Relaxed structures from a DFT study of an adlayer of atomic Cl on Rh(100)

They can include metastable forms and reference structures, such as a clean host or a free molecule. Learned potentials proposed many of the starting structures, and made any amorphous part.

A slab (Cl13Rh80), relaxed in rev-vdW-DF2 with the first 48 atoms held:
93
Lattice="10.7803 0 0 0 10.7803 0 0 0 22.5" pbc="T T F"
Rh 0 0 6
Rh 2.695 0 6
Rh 5.39 0 6
Rh 8.085 0 6
Rh 0 2.695 6
Rh 2.695 2.695 6
Rh 5.39 2.695 6
Rh 8.085 2.695 6
Rh 0 5.39 6
Rh 2.695 5.39 6
Rh 5.39 5.39 6
Rh 8.085 5.39 6
Rh 0 8.085 6
Rh 2.695 8.085 6
Rh 5.39 8.085 6
Rh 8.085 8.085 6
Rh 1.347 1.347 7.906
Rh 4.043 1.347 7.906
Rh 6.738 1.347 7.906
Rh 9.433 1.347 7.906
Rh 1.347 4.043 7.906
Rh 4.043 4.043 7.906
Rh 6.738 4.043 7.906
Rh 9.433 4.043 7.906
Rh 1.347 6.738 7.906
Rh 4.043 6.738 7.906
Rh 6.738 6.738 7.906
Rh 9.433 6.738 7.906
Rh 1.347 9.433 7.906
Rh 4.043 9.433 7.906
Rh 6.738 9.433 7.906
Rh 9.433 9.433 7.906
Rh 0 0 9.811
Rh 2.695 0 9.811
Rh 5.39 0 9.811
Rh 8.085 0 9.811
Rh 0 2.695 9.811
Rh 2.695 2.695 9.811
Rh 5.39 2.695 9.811
Rh 8.085 2.695 9.811
Rh 0 5.39 9.811
Rh 2.695 5.39 9.811
Rh 5.39 5.39 9.811
Rh 8.085 5.39 9.811
Rh 0 8.085 9.811
Rh 2.695 8.085 9.811
Rh 5.39 8.085 9.811
Rh 8.085 8.085 9.811
Rh 1.353 1.326 11.726
Rh 6.728 1.305 11.708
Rh 4.027 1.391 11.74
Rh 9.43 1.377 11.725
Rh 6.742 4.038 11.743
Rh 4.025 4.063 11.695
Rh 9.441 4.051 11.687
Rh 4.049 6.717 11.714
Rh 9.417 6.726 11.739
Rh 6.759 6.763 11.748
Rh 1.35 9.427 11.68
Rh 4.031 9.437 11.736
Rh 6.736 9.403 11.703
Rh 9.429 9.428 11.736
Rh 1.349 4.016 11.76
Rh 1.36 6.741 11.75
Rh 0.015 0.026 13.591
Rh 2.693 0.021 13.599
Rh 5.4 0.011 13.591
Rh 8.07 0.008 13.602
Rh 5.383 2.686 13.586
Rh 8.049 2.681 13.578
Rh 10.716 2.701 13.643
Rh 0.077 5.386 13.571
Rh 2.71 5.39 13.644
Rh 5.349 5.37 13.588
Rh 8.109 5.408 13.642
Rh 2.704 8.052 13.626
Rh 5.427 8.093 13.604
Rh 10.762 8.051 13.602
Rh 2.686 2.726 13.686
Rh 8.029 8.044 13.787
Cl 9.511 9.529 15.023
Cl 6.739 4.012 15.141
Cl 4.039 9.474 15.115
Cl 9.287 2.107 15.525
Cl 4.119 2.191 15.536
Cl 1.214 3.211 15.476
Cl 9.626 5.48 15.519
Cl 5.235 6.714 15.495
Cl 1.287 7.774 15.529
Cl 1.368 0.209 15.579
Cl 6.714 0.307 15.57
Cl 2.912 5.294 15.968
Cl 7.71 7.817 16.163

A slab (Cl14Rh80), relaxed in rev-vdW-DF2 with the first 48 atoms held:
94
Lattice="10.7803 0 0 0 10.7803 0 0 0 22.5" pbc="T T F"
Rh 0 0 6
Rh 2.695 0 6
Rh 5.39 0 6
Rh 8.085 0 6
Rh 0 2.695 6
Rh 2.695 2.695 6
Rh 5.39 2.695 6
Rh 8.085 2.695 6
Rh 0 5.39 6
Rh 2.695 5.39 6
Rh 5.39 5.39 6
Rh 8.085 5.39 6
Rh 0 8.085 6
Rh 2.695 8.085 6
Rh 5.39 8.085 6
Rh 8.085 8.085 6
Rh 1.347 1.347 7.906
Rh 4.043 1.347 7.906
Rh 6.738 1.347 7.906
Rh 9.433 1.347 7.906
Rh 1.347 4.043 7.906
Rh 4.043 4.043 7.906
Rh 6.738 4.043 7.906
Rh 9.433 4.043 7.906
Rh 1.347 6.738 7.906
Rh 4.043 6.738 7.906
Rh 6.738 6.738 7.906
Rh 9.433 6.738 7.906
Rh 1.347 9.433 7.906
Rh 4.043 9.433 7.906
Rh 6.738 9.433 7.906
Rh 9.433 9.433 7.906
Rh 0 0 9.811
Rh 2.695 0 9.811
Rh 5.39 0 9.811
Rh 8.085 0 9.811
Rh 0 2.695 9.811
Rh 2.695 2.695 9.811
Rh 5.39 2.695 9.811
Rh 8.085 2.695 9.811
Rh 0 5.39 9.811
Rh 2.695 5.39 9.811
Rh 5.39 5.39 9.811
Rh 8.085 5.39 9.811
Rh 0 8.085 9.811
Rh 2.695 8.085 9.811
Rh 5.39 8.085 9.811
Rh 8.085 8.085 9.811
Rh 1.381 1.345 11.706
Rh 4.042 1.349 11.673
Rh 6.705 1.344 11.702
Rh 9.429 1.343 11.72
Rh 4.041 4.044 11.735
Rh 1.319 4.052 11.731
Rh 6.767 4.052 11.73
Rh 9.432 4.08 11.698
Rh 4.043 6.741 11.68
Rh 1.316 9.425 11.731
Rh 4.051 9.439 11.731
Rh 6.767 9.421 11.733
Rh 9.433 9.39 11.702
Rh 1.365 6.738 11.755
Rh 6.719 6.738 11.756
Rh 9.433 6.736 11.821
Rh 0.014 0.022 13.573
Rh 2.678 0 13.595
Rh 5.405 0.006 13.597
Rh 8.073 0.024 13.572
Rh 0.007 2.668 13.57
Rh 2.678 2.695 13.604
Rh 5.404 2.696 13.599
Rh 8.067 2.669 13.571
Rh 2.689 5.377 13.615
Rh 5.402 5.372 13.614
Rh 2.682 8.091 13.617
Rh 5.4 8.095 13.616
Rh 8.085 5.338 13.691
Rh 10.776 5.339 13.691
Rh 0.002 8.127 13.697
Rh 8.085 8.136 13.692
Cl 9.438 1.348 15.104
Cl 4.049 3.967 15.126
Cl 4.037 9.484 15.13
Cl 2.339 1.339 15.549
Cl 5.758 1.349 15.546
Cl 0.495 3.872 15.529
Cl 2.621 6.752 15.526
Cl 7.654 3.882 15.586
Cl 5.455 6.733 15.569
Cl 8.142 6.74 15.564
Cl 10.728 6.728 15.582
Cl 0.446 9.586 15.582
Cl 7.639 9.596 15.586
Cl 2.678 4.959 17.62

A slab (Cl14Rh80), relaxed in rev-vdW-DF2 with the first 48 atoms held:
94
Lattice="10.7803 0 0 0 10.7803 0 0 0 22.5" pbc="T T F"
Rh 0 0 6
Rh 2.695 0 6
Rh 5.39 0 6
Rh 8.085 0 6
Rh 0 2.695 6
Rh 2.695 2.695 6
Rh 5.39 2.695 6
Rh 8.085 2.695 6
Rh 0 5.39 6
Rh 2.695 5.39 6
Rh 5.39 5.39 6
Rh 8.085 5.39 6
Rh 0 8.085 6
Rh 2.695 8.085 6
Rh 5.39 8.085 6
Rh 8.085 8.085 6
Rh 1.347 1.347 7.906
Rh 4.043 1.347 7.906
Rh 6.738 1.347 7.906
Rh 9.433 1.347 7.906
Rh 1.347 4.043 7.906
Rh 4.043 4.043 7.906
Rh 6.738 4.043 7.906
Rh 9.433 4.043 7.906
Rh 1.347 6.738 7.906
Rh 4.043 6.738 7.906
Rh 6.738 6.738 7.906
Rh 9.433 6.738 7.906
Rh 1.347 9.433 7.906
Rh 4.043 9.433 7.906
Rh 6.738 9.433 7.906
Rh 9.433 9.433 7.906
Rh 0 0 9.811
Rh 2.695 0 9.811
Rh 5.39 0 9.811
Rh 8.085 0 9.811
Rh 0 2.695 9.811
Rh 2.695 2.695 9.811
Rh 5.39 2.695 9.811
Rh 8.085 2.695 9.811
Rh 0 5.39 9.811
Rh 2.695 5.39 9.811
Rh 5.39 5.39 9.811
Rh 8.085 5.39 9.811
Rh 0 8.085 9.811
Rh 2.695 8.085 9.811
Rh 5.39 8.085 9.811
Rh 8.085 8.085 9.811
Rh 6.737 1.344 11.679
Rh 1.348 4.005 11.698
Rh 4.013 4.033 11.73
Rh 6.739 4.041 11.735
Rh 9.461 4.033 11.731
Rh 1.351 6.742 11.72
Rh 4.075 6.741 11.701
Rh 6.739 6.736 11.673
Rh 9.399 6.74 11.706
Rh 4.013 9.444 11.733
Rh 6.73 9.426 11.731
Rh 9.464 9.441 11.731
Rh 1.347 9.475 11.701
Rh 1.348 1.349 11.821
Rh 4.061 1.347 11.756
Rh 9.415 1.347 11.755
Rh 5.378 2.713 13.614
Rh 8.091 2.708 13.614
Rh 2.713 5.417 13.571
Rh 5.377 5.389 13.599
Rh 8.102 5.39 13.604
Rh 10.773 5.417 13.57
Rh 2.707 8.062 13.572
Rh 5.375 8.078 13.597
Rh 8.103 8.085 13.595
Rh 10.766 8.063 13.574
Rh 5.38 10.771 13.616
Rh 8.098 10.773 13.617
Rh 0.004 2.745 13.69
Rh 2.695 2.747 13.691
Rh 2.695 10.729 13.692
Rh 10.778 10.739 13.697
Cl 6.732 4.118 15.126
Cl 1.343 6.737 15.104
Cl 6.742 9.381 15.13
Cl 8.159 1.332 15.525
Cl 10.286 4.212 15.529
Cl 5.023 6.735 15.546
Cl 8.442 6.747 15.549
Cl 2.639 1.346 15.562
Cl 0.053 1.357 15.582
Cl 5.325 1.353 15.569
Cl 3.126 4.204 15.587
Cl 3.143 9.27 15.587
Cl 10.336 9.279 15.583
Cl 8.101 3.127 17.618

A slab (Cl14Rh80), relaxed in rev-vdW-DF2 with the first 48 atoms held:
94
Lattice="10.7803 0 0 0 10.7803 0 0 0 22.5" pbc="T T F"
Rh 0 0 6
Rh 2.695 0 6
Rh 5.39 0 6
Rh 8.085 0 6
Rh 0 2.695 6
Rh 2.695 2.695 6
Rh 5.39 2.695 6
Rh 8.085 2.695 6
Rh 0 5.39 6
Rh 2.695 5.39 6
Rh 5.39 5.39 6
Rh 8.085 5.39 6
Rh 0 8.085 6
Rh 2.695 8.085 6
Rh 5.39 8.085 6
Rh 8.085 8.085 6
Rh 1.347 1.347 7.906
Rh 4.043 1.347 7.906
Rh 6.738 1.347 7.906
Rh 9.433 1.347 7.906
Rh 1.347 4.043 7.906
Rh 4.043 4.043 7.906
Rh 6.738 4.043 7.906
Rh 9.433 4.043 7.906
Rh 1.347 6.738 7.906
Rh 4.043 6.738 7.906
Rh 6.738 6.738 7.906
Rh 9.433 6.738 7.906
Rh 1.347 9.433 7.906
Rh 4.043 9.433 7.906
Rh 6.738 9.433 7.906
Rh 9.433 9.433 7.906
Rh 0 0 9.811
Rh 2.695 0 9.811
Rh 5.39 0 9.811
Rh 8.085 0 9.811
Rh 0 2.695 9.811
Rh 2.695 2.695 9.811
Rh 5.39 2.695 9.811
Rh 8.085 2.695 9.811
Rh 0 5.39 9.811
Rh 2.695 5.39 9.811
Rh 5.39 5.39 9.811
Rh 8.085 5.39 9.811
Rh 0 8.085 9.811
Rh 2.695 8.085 9.811
Rh 5.39 8.085 9.811
Rh 8.085 8.085 9.811
Rh 6.758 1.347 11.733
Rh 9.437 1.347 11.738
Rh 1.348 3.995 11.715
Rh 4.024 4.012 11.733
Rh 6.727 4.039 11.741
Rh 9.432 4.033 11.728
Rh 1.345 6.738 11.689
Rh 4.059 6.738 11.7
Rh 6.744 6.738 11.673
Rh 9.414 6.737 11.669
Rh 6.726 9.436 11.741
Rh 9.433 9.442 11.728
Rh 1.349 9.48 11.715
Rh 4.024 9.463 11.733
Rh 1.354 1.348 11.796
Rh 4.067 1.348 11.792
Rh 10.729 5.419 13.542
Rh 10.729 8.056 13.542
Rh 8.101 0.001 13.642
Rh 8.102 2.692 13.643
Rh 2.696 5.4 13.552
Rh 5.405 5.421 13.574
Rh 8.083 5.362 13.568
Rh 2.696 8.075 13.552
Rh 5.405 8.054 13.576
Rh 8.083 8.113 13.567
Rh 2.701 2.733 13.691
Rh 5.445 2.725 13.685
Rh 10.753 2.745 13.689
Rh 2.701 10.743 13.691
Rh 10.753 10.73 13.689
Rh 5.444 10.752 13.686
Cl 1.299 6.737 15.049
Cl 4.488 6.737 15.376
Cl 10.672 1.347 15.542
Cl 5.82 4.24 15.508
Cl 8.131 6.738 15.492
Cl 5.812 9.239 15.51
Cl 2.67 1.348 15.569
Cl 5.48 1.349 15.576
Cl 2.792 4.148 15.63
Cl 10.5 4.315 15.572
Cl 10.499 9.16 15.572
Cl 2.788 9.328 15.63
Cl 8.129 2.793 15.921
Cl 8.127 10.677 15.919

A slab (Cl14Rh80), relaxed in rev-vdW-DF2 with the first 48 atoms held:
94
Lattice="10.7803 0 0 0 10.7803 0 0 0 22.5" pbc="T T F"
Rh 0 0 6
Rh 2.695 0 6
Rh 5.39 0 6
Rh 8.085 0 6
Rh 0 2.695 6
Rh 2.695 2.695 6
Rh 5.39 2.695 6
Rh 8.085 2.695 6
Rh 0 5.39 6
Rh 2.695 5.39 6
Rh 5.39 5.39 6
Rh 8.085 5.39 6
Rh 0 8.085 6
Rh 2.695 8.085 6
Rh 5.39 8.085 6
Rh 8.085 8.085 6
Rh 1.347 1.347 7.906
Rh 4.043 1.347 7.906
Rh 6.738 1.347 7.906
Rh 9.433 1.347 7.906
Rh 1.347 4.043 7.906
Rh 4.043 4.043 7.906
Rh 6.738 4.043 7.906
Rh 9.433 4.043 7.906
Rh 1.347 6.738 7.906
Rh 4.043 6.738 7.906
Rh 6.738 6.738 7.906
Rh 9.433 6.738 7.906
Rh 1.347 9.433 7.906
Rh 4.043 9.433 7.906
Rh 6.738 9.433 7.906
Rh 9.433 9.433 7.906
Rh 0 0 9.811
Rh 2.695 0 9.811
Rh 5.39 0 9.811
Rh 8.085 0 9.811
Rh 0 2.695 9.811
Rh 2.695 2.695 9.811
Rh 5.39 2.695 9.811
Rh 8.085 2.695 9.811
Rh 0 5.39 9.811
Rh 2.695 5.39 9.811
Rh 5.39 5.39 9.811
Rh 8.085 5.39 9.811
Rh 0 8.085 9.811
Rh 2.695 8.085 9.811
Rh 5.39 8.085 9.811
Rh 8.085 8.085 9.811
Rh 4.088 1.323 11.733
Rh 6.735 1.326 11.72
Rh 9.415 1.373 11.704
Rh 4.025 4.017 11.704
Rh 1.345 4.063 11.72
Rh 9.478 4.067 11.734
Rh 1.315 6.704 11.736
Rh 4.043 6.722 11.726
Rh 9.447 6.723 11.725
Rh 6.759 6.772 11.705
Rh 1.369 9.398 11.705
Rh 4.057 9.447 11.725
Rh 9.434 9.448 11.726
Rh 6.706 9.466 11.736
Rh 1.358 1.32 11.755
Rh 6.748 4.069 11.755
Rh 7.966 0.035 13.624
Rh 2.723 2.629 13.566
Rh 0.003 2.72 13.573
Rh 5.393 2.669 13.572
Rh 8.113 2.761 13.567
Rh 2.575 5.353 13.623
Rh 5.369 5.399 13.551
Rh 8.232 5.437 13.637
Rh 10.761 7.987 13.591
Rh 2.689 8.076 13.551
Rh 8.079 8.093 13.55
Rh 5.371 8.183 13.591
Rh 2.84 10.733 13.636
Rh 10.759 10.77 13.552
Rh 0.148 5.517 14.538
Rh 5.539 10.651 14.538
Cl 1.355 1.113 15.131
Cl 6.747 4.274 15.13
Cl 3.964 6.685 15.112
Cl 9.353 9.483 15.113
Cl 8.322 1.502 15.505
Cl 2.931 3.886 15.504
Cl 6.699 7.661 15.457
Cl 1.307 8.506 15.457
Cl 5.053 1.85 15.718
Cl 10.443 3.538 15.719
Cl 9.089 6.239 15.772
Cl 3.698 9.929 15.769
Cl 1.132 5.881 16.705
Cl 6.522 10.286 16.705

A slab (Cl16Rh80), relaxed in rev-vdW-DF2 with the first 48 atoms held:
96
Lattice="10.7803 0 0 0 10.7803 0 0 0 22.5" pbc="T T F"
Rh 0 0 6
Rh 2.695 0 6
Rh 5.39 0 6
Rh 8.085 0 6
Rh 0 2.695 6
Rh 2.695 2.695 6
Rh 5.39 2.695 6
Rh 8.085 2.695 6
Rh 0 5.39 6
Rh 2.695 5.39 6
Rh 5.39 5.39 6
Rh 8.085 5.39 6
Rh 0 8.085 6
Rh 2.695 8.085 6
Rh 5.39 8.085 6
Rh 8.085 8.085 6
Rh 1.347 1.347 7.906
Rh 4.043 1.347 7.906
Rh 6.738 1.347 7.906
Rh 9.433 1.347 7.906
Rh 1.347 4.043 7.906
Rh 4.043 4.043 7.906
Rh 6.738 4.043 7.906
Rh 9.433 4.043 7.906
Rh 1.347 6.738 7.906
Rh 4.043 6.738 7.906
Rh 6.738 6.738 7.906
Rh 9.433 6.738 7.906
Rh 1.347 9.433 7.906
Rh 4.043 9.433 7.906
Rh 6.738 9.433 7.906
Rh 9.433 9.433 7.906
Rh 0 0 9.811
Rh 2.695 0 9.811
Rh 5.39 0 9.811
Rh 8.085 0 9.811
Rh 0 2.695 9.811
Rh 2.695 2.695 9.811
Rh 5.39 2.695 9.811
Rh 8.085 2.695 9.811
Rh 0 5.39 9.811
Rh 2.695 5.39 9.811
Rh 5.39 5.39 9.811
Rh 8.085 5.39 9.811
Rh 0 8.085 9.811
Rh 2.695 8.085 9.811
Rh 5.39 8.085 9.811
Rh 8.085 8.085 9.811
Rh 1.352 1.348 11.729
Rh 4.04 1.347 11.729
Rh 6.742 1.348 11.73
Rh 9.43 1.347 11.73
Rh 1.352 4.043 11.73
Rh 4.04 4.042 11.729
Rh 6.742 4.043 11.73
Rh 9.43 4.043 11.73
Rh 1.352 6.738 11.73
Rh 4.04 6.738 11.729
Rh 6.742 6.738 11.73
Rh 9.43 6.738 11.73
Rh 1.352 9.433 11.73
Rh 4.04 9.433 11.73
Rh 6.742 9.433 11.73
Rh 9.43 9.433 11.729
Rh 0.001 -0.001 13.61
Rh 2.695 0 13.622
Rh 5.391 0 13.61
Rh 8.085 0 13.623
Rh 0.001 2.695 13.61
Rh 2.695 2.695 13.623
Rh 5.391 2.695 13.61
Rh 8.085 2.695 13.623
Rh 0.001 5.39 13.61
Rh 2.695 5.39 13.623
Rh 5.391 5.39 13.61
Rh 8.085 5.39 13.623
Rh 0.001 8.085 13.611
Rh 2.695 8.085 13.623
Rh 5.391 8.085 13.61
Rh 8.085 8.085 13.623
Cl 0.001 1.347 15.529
Cl 5.391 1.347 15.529
Cl 0 4.043 15.53
Cl 5.392 4.042 15.529
Cl 0.001 6.737 15.529
Cl 5.391 6.737 15.529
Cl 0 9.433 15.531
Cl 5.391 9.432 15.529
Cl 2.697 0 15.889
Cl 8.087 -0.001 15.89
Cl 2.696 2.695 15.89
Cl 8.086 2.694 15.89
Cl 2.697 5.389 15.89
Cl 8.087 5.39 15.89
Cl 2.696 8.084 15.89
Cl 8.087 8.085 15.89

A slab (Cl16Rh80), relaxed in rev-vdW-DF2 with the first 48 atoms held:
96
Lattice="10.7803 0 0 0 10.7803 0 0 0 22.5" pbc="T T F"
Rh 0 0 6
Rh 2.695 0 6
Rh 5.39 0 6
Rh 8.085 0 6
Rh 0 2.695 6
Rh 2.695 2.695 6
Rh 5.39 2.695 6
Rh 8.085 2.695 6
Rh 0 5.39 6
Rh 2.695 5.39 6
Rh 5.39 5.39 6
Rh 8.085 5.39 6
Rh 0 8.085 6
Rh 2.695 8.085 6
Rh 5.39 8.085 6
Rh 8.085 8.085 6
Rh 1.347 1.347 7.906
Rh 4.043 1.347 7.906
Rh 6.738 1.347 7.906
Rh 9.433 1.347 7.906
Rh 1.347 4.043 7.906
Rh 4.043 4.043 7.906
Rh 6.738 4.043 7.906
Rh 9.433 4.043 7.906
Rh 1.347 6.738 7.906
Rh 4.043 6.738 7.906
Rh 6.738 6.738 7.906
Rh 9.433 6.738 7.906
Rh 1.347 9.433 7.906
Rh 4.043 9.433 7.906
Rh 6.738 9.433 7.906
Rh 9.433 9.433 7.906
Rh 0 0 9.811
Rh 2.695 0 9.811
Rh 5.39 0 9.811
Rh 8.085 0 9.811
Rh 0 2.695 9.811
Rh 2.695 2.695 9.811
Rh 5.39 2.695 9.811
Rh 8.085 2.695 9.811
Rh 0 5.39 9.811
Rh 2.695 5.39 9.811
Rh 5.39 5.39 9.811
Rh 8.085 5.39 9.811
Rh 0 8.085 9.811
Rh 2.695 8.085 9.811
Rh 5.39 8.085 9.811
Rh 8.085 8.085 9.811
Rh 1.348 1.347 11.73
Rh 4.043 1.347 11.73
Rh 6.738 1.348 11.73
Rh 9.433 1.347 11.73
Rh 1.347 4.043 11.73
Rh 4.042 4.043 11.73
Rh 6.737 4.043 11.73
Rh 9.432 4.043 11.73
Rh 1.348 6.738 11.73
Rh 4.043 6.738 11.73
Rh 6.739 6.738 11.73
Rh 9.434 6.738 11.73
Rh 1.347 9.433 11.73
Rh 4.042 9.433 11.73
Rh 6.737 9.433 11.73
Rh 9.432 9.433 11.73
Rh 0 0.001 13.617
Rh 2.695 0 13.617
Rh 5.39 0 13.617
Rh 8.085 -0.001 13.616
Rh 0 2.695 13.617
Rh 2.695 2.694 13.617
Rh 5.39 2.695 13.617
Rh 8.085 2.695 13.617
Rh 0 5.391 13.617
Rh 2.695 5.391 13.617
Rh 5.39 5.391 13.618
Rh 8.085 5.39 13.616
Rh 0 8.085 13.617
Rh 2.695 8.085 13.617
Rh 5.39 8.085 13.617
Rh 8.085 8.086 13.617
Cl 0.002 1.347 15.589
Cl 2.697 1.347 15.588
Cl 5.392 1.347 15.587
Cl 8.087 1.347 15.586
Cl 2.693 4.043 15.585
Cl 5.388 4.042 15.588
Cl 8.084 4.043 15.586
Cl 10.779 4.042 15.586
Cl 0.001 6.737 15.589
Cl 2.696 6.738 15.586
Cl 5.392 6.738 15.59
Cl 8.086 6.737 15.585
Cl 0 9.433 15.587
Cl 2.695 9.433 15.585
Cl 5.39 9.433 15.587
Cl 8.085 9.432 15.586
